DFT results

| compound | symmetry | case | functional | remark | result |
|---|---|---|---|---|---|
| amorphous InGaZnO4 of low density (5.24 g/cm³) | - | Ga atom (bonded to 4 O; 3.46 Å from the defect) at an O vacancy (charge +2; the missing O was bonded to 1 In, 1 Ga and 1 Zn; nearest metals Zn at 1.8 Å, In at 2.3 Å, Ga at 2.5 Å, Ga at 3.5 Å and In at 4.0 Å) | HSE06 on r2SCAN geometries | such values missed their lab check; a learned potential made the glass; includes a lasting rearrangement of the glass | ⁷¹Ga quadrupolar coupling constant C_Q -18.0 MHz |
| reaction Ti(N(CH3)2)4* → Ti(N(CH3)2)3* + N(CH3)2* on Si/Ti-terminated C54-TiSi2(131) (axes a < b < c) | - | - | r2SCAN+rVV10//rev-vdW-DF2 | this method puts whole depositions too far uphill | reaction energy relative to isolated adsorbed species, without coadsorbate interactions -1.53 eV |
| Ta4N3 | I4/mmm | In migration by the interstitial mechanism, vacancy-ordered rock-salt structure | r2SCAN | not checked against measurements; the ideal crystal is unstable in this method | barrier to migration parallel to the (001) plane 3.08 eV; Em (3D), upper bound 3.42 eV; solution energy at the highest saddle point, relative to bulk In 12.01 eV |
| *CH2N → *CH2 + *N over Pt(111) | - | - | r2SCAN+rVV10//rev-vdW-DF2 | not checked against measurements | reaction energy relative to isolated adsorbed species, without coadsorbate interactions 0.25 eV |
| reaction Ni(tmeda)Cl2* + Al(N(CH3)2)2* → Ni(tmeda)Cl* + Al(N(CH3)2)2Cl* on Al-terminated NiAl(100) | - | tmeda: tetramethylethylenediamine | rev-vdW-DF2 | the barrier may be far too high, as the path may not begin at the reactant's lowest pose | Ni–Cl distance in the transition state, breaking bond 3.03 Å; Cl-Al bond length in the transition state (forming bond) 3.79 Å; imaginary frequency of the transition state (magnitude, rigid slab) 65 cm^-1; ZPE correction to Ea,fwd -0.04 eV |
| gas-phase dissociation Se(OH)(OtBu) → Se(OH) + OtBu | - | - | PBE0-D3(BJ)//ωB97X-D3(BJ) | not checked against measurements | BDE at 0 K 2.40 eV |
| gas-phase oxidative addition Rh(C2H4)Cp + SiHCl3 → RhH(SiCl3)(C2H4)Cp | - | - | transition-state theory with Eckart tunneling on PBE0-D3(BJ)//ωB97X-D3(BJ) | the same calculation in ωB97M-V missed its lab check on rates; overstated, as the saddle lies below the reactants; may be far slower at low pressure | log₁₀ of the rate coefficient in cm³ molecule⁻¹ s⁻¹ at 100 °C in the high-pressure limit -11.8; log₁₀ of the rate coefficient in cm³ molecule⁻¹ s⁻¹ at 200 °C in the high-pressure limit -12.6; log₁₀ of the rate coefficient in cm³ molecule⁻¹ s⁻¹ at 300 °C in the high-pressure limit -13.1; log₁₀ of the rate coefficient in cm³ molecule⁻¹ s⁻¹ at 400 °C in the high-pressure limit -13.4 |
| clean β-Ga2O3(010) | - | ordered monolayer of the carboxylic acid C11H5F17O2 (R-COOH → RCOO* + H*, R = 1H,1H,2H,2H-perfluorodecyl, H* on a surface anion), 2.91 molecules per square nanometre, with 2 in the computational cell | BEEF-vdW on rev-vdW-DF2 geometries | this kind of calculation missed its lab check; such changes were mostly too negative | coating-induced work function change Δφ from the vacuum level shift under flat-band conditions 0.03 eV |
| CH3CH2I(ads) on Br-precovered Mo(110) with an Br areal density of 5.3 × 10^14 cm⁻² | - | slab area 1.12 × 10⁻¹⁴ cm² per cell | r2SCAN+rVV10//rev-vdW-DF2 | the same calculation in rev-vdW-DF2 missed its lab check on clean surfaces | adsorption energy E_ads (negative = bound) -1.05 eV; change in adsorption energy relative to the clean surface (positive = weaker binding) 0.50 eV |
| EtOH adsorbed on β-Si3N4(10-10) with 4.5 NH2 and 4.5 NH per nm² | - | intact molecule, surface coverage 0.76 nm^-2 | HSE06-D3//r2SCAN+rVV10 | not checked against measurements | adsorption energy (negative if bound) -0.80 eV |
| (Na, Ta) co-substituted perovskite BaTiO3 (4 Na on Ba sites and 4 Ta on Ti sites per 8 formula units) | - | single quasirandom configuration, fully relaxed at zero pressure | HSE06 on r2SCAN+rVV10 geometries | not checked against measurements | total energy minus the combined energy of 0.5 BaTiO3 and 0.5 NaTaO3, each in the perovskite structure 109.2 meV per formula unit |
| the reaction Cu(hfac)(cod)* → Cu(hfac)* + cod* on Al-terminated θ-CuAl2(001) precovered with 3.8 C2H5 per nm² | - | 1.83 nm² cell, cod: 1,5-cyclooctadiene, hfac: hexafluoroacetylacetonate | harmonic transition-state theory on r2SCAN+rVV10//rev-vdW-DF2 | the same calculation in rev-vdW-DF2 missed its lab check on clean surfaces' barriers; the surface itself rearranges; the layer rearranges into a higher form than its reference, and a lower one may exist; may be too fast, as any rise to the separated fragments isn't counted; further bonds break past the saddle | log10 of the reactive uptake coefficient at 300 °C, excluding site blocking by the layer 0.0 |